Simulation summary

cubic perovskite CaHfO3 (Pm-3m)
functional: HSE06@PBE
calculated band gap: 5.27 eV